* cotunnite HfO₂, substitutional In on the Hf site, 1 in 8: r2SCAN total magnetization of the cell 0.968 Bohr magnetons, largest local spin magnetic moment μ_spin 0.107 Bohr magnetons
* TiTa₃Co₈ in P4̄m2, substitutional vanadium on the Ta site (next to 12 Co and 4 Ta), 1 in 6: PBEsol substitution energy E_sub 0.5 eV
* RbKMgCl₄ in I4mm, substitutional Bi on the Mg site, 1 in 5: r2SCAN+D3(BJ) total magnetization of the cell 1 Bohr magnetons, largest local spin magnetic moment μ_spin 0.378 Bohr magnetons
* MgNi₄Zn in F4̄3m, substitutional Ag on the Zn site, 1 in 4: HSE06 substitution energy E_sub 0.5 eV
* antiferrodistortive SrTiO₃, substitutional Ir on the Sr site, 1 in 8: r2SCAN+D3(BJ)-ATM total magnetization of the cell 3 Bohr magnetons, largest local spin magnetic moment μ_spin 2.138 Bohr magnetons
* Rb₄Hg₂O in C2/m, (110)-oriented surface, 8.2 Å film: PBEsol surface energy σ 0.2 J/m²
* Ca₂Mg₃Ga in R3̄m: rev-vdW-DF2 density of electronic states g(E) within roughly 0.4 eV on either side of the Fermi level 0.640 states/eV per atom
* Ti₂Ni₂Al in P4/mbm, (100)-oriented surface, 10.1 Å film: HSE06 calculated energy gap 0.0 eV
* HgZn3Se4 in Pmn21: r2SCAN unit cell dimension a 8.168 Å, unit cell dimension b 7.071 Å, lattice parameter c 6.719 Å
* CaScSe₂ in P4/mmm: r2SCAN+SOC density of electronic states g(E) within roughly 0.4 eV on either side of the Fermi level 0.450 states/eV per atom
* Cs₃PtO₄ in I4/mmm, (100)-oriented surface, 13.5 Å film: SOGGA (remark: doubtful: it includes the strain energy of another functional's geometry) surface energy σ 0.4 J/m²
* FePt₂Ni₈ in C2/m, (100)-oriented surface, 6.2 Å film: HISS (remark: doubtful: it includes the strain energy of another functional's geometry) surface energy σ 1.7 J/m²
* PdAg₂ in I4/mmm: PBEsol volume 16 Å3/atom
* HfCoSi in Pnma, Mo substituting for Co, 1 in 8: HSE06 substitution energy E_sub 0.9 eV
* Sc₅ZrRu₆ in Immm, (001)-oriented surface, 20.2 Å film: LDA (remark: doubtful: it includes the strain energy of another functional's geometry) surface energy σ 2.3 J/m²
* Ir₄Co in I4/m: SCAN+rVV10 density of electronic states g(E) within roughly 0.2 eV on either side of the Fermi level 0.820 states/eV per atom, spin polarization near the Fermi level -13.23 %, largest local spin magnetic moment μ_spin 1.924 Bohr magnetons
* delta′-Ti₂N in I4₁/amd, substitutional Nb on the Ti site, 12.5% Nb: r2SCAN density of electronic states g(E) within roughly 0.4 eV on either side of the Fermi level 0.501 states/eV per atom
* ScSH in P6̄m2: HSE06 ΔHf -1.6 eV/atom
* Y₃CuGeS₇ in P6₃, substitutional As on the S site (site 3 of 3), 1 in 14: r2SCAN total magnetization of the cell 1 Bohr magnetons, largest local spin magnetic moment μ_spin 0.247 Bohr magnetons
* CaAg5F8 in I-4, Au substituting for Ag (4-fold site), 1 in 10: r2SCAN density of electronic states g(E) within roughly 0.4 eV on either side of the Fermi level 0.208 states/eV per atom
* Cu3Si in Pmmn, neutral Cu-on-Si antisite, 32-atom cell, Si-rich: vdW-DF2 (remark: doubtful: it includes the strain energy of another functional's geometry) ΔEf -0.9 eV
* Ga-III, (110)-oriented surface, 10.0 Å film: PBEsol surface energy σ 0.7 J/m² [experimental value: Ga (Cmce): mean surface energy 0.77 J/m² (293 K)]
* Fe3Co2PtNi6 in Pm: MACE-MPA-0 (machine-learned potential) polycrystalline shear wave velocity 2.948 km s⁻¹, Debye temperature from elastic constants 432.6 K
* SrIrCuO5 in C2/c, neutral Ir vacancy, 32-atom cell, from the pure elements: LDA (remark: doubtful: it includes the strain energy of another functional's geometry) ΔEf 6.7 eV